DFT results

We ran DFT-PBEsol on Rb2SiH5F in I4mm and found that its shear modulus (Hill average) is 9.95 GPa, its Young's modulus (Hill average) is 25.42 GPa, its elastic constant C11 is 36.30 GPa, its elastic constant C12 is 12.73 GPa and its elastic constant C13 is 11.69 GPa.
We ran SevenNet-0 (machine-learned potential) on Ni3FeMn4 in Pmmm and found that its shear modulus (Hill average) is 47.02 GPa, its Young's modulus (Hill average) is 126.8 GPa, its Poisson's ratio (Hill average) is 0.349, its longitudinal speed of sound in a polycrystal is 5.126 km/s, its transverse speed of sound in a polycrystal is 2.470 km/s and its elastic Debye temperature is 359.4 K.
We ran PET-OMat-S (machine-learned potential) on USbTe in I4/mmm and found that its shear modulus (Hill average) is 29.28 GPa, its Young's modulus (Hill average) is 75.47 GPa, its elastic constant C11 is 90.55 GPa, its elastic constant C12 is 65.21 GPa, its elastic constant C13 is 36.27 GPa and its elastic constant C33 is 85.65 GPa.
We ran SevenNet-l3i5 (machine-learned potential) on InNi4Y2Si3 in P-4m2 and found that its shear modulus (Hill average) is 40.02 GPa, its Young's modulus (Hill average) is 109.0 GPa, its elastic constant C11 is 179.3 GPa, its elastic constant C12 is 102.0 GPa, its elastic constant C13 is 112.1 GPa and its elastic constant C33 is 170.7 GPa.
When YScIn2N4 in R3m is calculated with MACE-MPA-0 (machine-learned potential), the shear modulus (Hill average) is 92.44 GPa, the Young's modulus (Hill average) is 231.9 GPa, the elastic constant C11 is 306.9 GPa, the elastic constant C12 is 100.2 GPa, the elastic constant C13 is 82.31 GPa and the elastic constant C33 is 275.4 GPa.
When Ca2TiS2Se2 in I4/mmm is calculated with PET-OMat-S (machine-learned potential), the shear modulus (Hill average) is 24.92 GPa, the Young's modulus (Hill average) is 65.67 GPa, the elastic constant C11 is 108.3 GPa, the elastic constant C12 is 39.44 GPa, the elastic constant C13 is 37.73 GPa and the elastic constant C33 is 95.73 GPa.
When Co3Pt in Imm2 is calculated with PET-OMat-S (machine-learned potential), the shear modulus (Hill average) is 94.86 GPa, the Young's modulus (Hill average) is 240.0 GPa, the Poisson's ratio (Hill average) is 0.265, the longitudinal speed of sound in a polycrystal is 4.849 km/s, the transverse speed of sound in a polycrystal is 2.742 km/s and the elastic Debye temperature is 394.0 K.
We ran MACE-MPA-0 (machine-learned potential) on Al2Rh4FeAg in P4/mmm and found that its shear modulus (Hill average) is 69.67 GPa, its Young's modulus (Hill average) is 185.8 GPa, its elastic constant C11 is 290.9 GPa, its elastic constant C12 is 111.9 GPa, its elastic constant C13 is 160.1 GPa and its elastic constant C33 is 224.9 GPa.
When Ni2CrCd5O8 in P4/mmm is calculated with SevenNet-0 (machine-learned potential), the shear modulus (Hill average) is 42.05 GPa, the Young's modulus (Hill average) is 115.0 GPa, the elastic constant C11 is 234.1 GPa, the elastic constant C12 is 138.1 GPa, the elastic constant C13 is 117.6 GPa and the elastic constant C33 is 146.7 GPa.
When CoRuAcO6 in P312 is calculated with PET-OMat-S (machine-learned potential), the shear modulus (Hill average) is 40.83 GPa, the Young's modulus (Hill average) is 110.7 GPa, the elastic constant C11 is 214.4 GPa, the elastic constant C12 is 118.2 GPa, the elastic constant C13 is 85.81 GPa and the elastic constant C33 is 160.1 GPa.
We ran DFT (LDA) on LiH in Fm-3m and found that its shear modulus (Hill average) is 49.11 GPa, its Young's modulus (Hill average) is 105.0 GPa, its elastic constant C11 is 101.4 GPa, its elastic constant C12 is 10.22 GPa and its elastic constant C44 is 51.60 GPa. In experiments on it, the shear modulus is 35.9 GPa (polycrystal, 298 K, 6Li isotope, ultrasound), the Young's modulus is 79.3 GPa (polycrystal, 298 K, 7Li isotope, Voigt average of single-crystal constants, ultrasound), the C11 is 66.8 GPa (single crystal, 298 K, 7Li isotope, adiabatic), the C12 is 15.4 GPa (single crystal, 298 K, 7Li isotope, adiabatic) and the C44 is 46.2 GPa (NaCl type, single crystal, 298 K, 7Li isotope, ultrasonic).
When WGe4C5 in R3m is calculated with PET-OMAD-S (machine-learned potential), the shear modulus (Hill average) is 110.0 GPa, the Young's modulus (Hill average) is 276.4 GPa, the elastic constant C11 is 350.6 GPa, the elastic constant C12 is 114.0 GPa, the elastic constant C13 is 89.07 GPa and the elastic constant C33 is 418.5 GPa.